Simulation summary

## beta-aluminum titanate, Ru(Ti) defect, 1 of 6 replaced
HSE06 hybrid DFT results
substitutional energy: 7.44 eV

## NiAs-type TiSe (P63/mmc), Ga substituting for Ti, 1 in 18
r2SCAN meta-GGA results
substitutional energy: 2.80 eV

## Co2ZrSi2 (I4/mmm), Zn substituting for Zr, 1 in 5
TM results
remark: doubtful: it includes the strain energy of another functional's geometry
substitutional energy: 4.06 eV

## In2Al2PAs3 (Amm2), Ge substituting for As (site 1 of 2), 1 in 12
DFT (PBEsol) results
substitutional energy: 1.49 eV

## ScGe (scandium monogermanide) (C2/c), Sn(Ge) defect, 1 of 14 replaced
HSE06 hybrid DFT results
remark: doubtful: it includes the strain energy of another functional's geometry
substitutional energy: 0.73 eV

## Sc2GaAl2N5 (R3m), Hg(Al) defect (site 2 of 2), 1 of 8 replaced
optB86b-vdW results
remark: doubtful: it includes the strain energy of another functional's geometry
substitutional energy: 7.74 eV

## KHS (potassium hydrogen sulfide) (R3m), Na(K) defect, 1 of 12 replaced
DFT (PBEsol) results
substitutional energy: 0.41 eV

## cubic Laves phase LaRh2, Ni(Rh) defect, 1 of 16 replaced
DFT-LDA results
remark: doubtful: it includes the strain energy of another functional's geometry
substitutional energy: 0.26 eV

## Pb3O4 (P42/mbc), Na substituting for Pb (6-fold site), 1 in 12
DFT (PBEsol) results
substitutional energy: 2.52 eV

## In6PAs2Sb3 (P3m1), Te(As) defect (site 2 of 2), 1 of 6 replaced
r²SCAN+SOC results
remark: doubtful: it includes the strain energy of another functional's geometry
substitutional energy: 0.26 eV

## orthorhombic lanthanum tantalate, Sb(Ta) defect, 1 of 4 replaced
DFT (PBEsol) results
substitutional energy: 5.32 eV

## NaCl-type indium arsenide, Nb(In) defect, 1 of 16 replaced
DFT (PBEsol) results
remark: doubtful
substitutional energy: -0.39 eV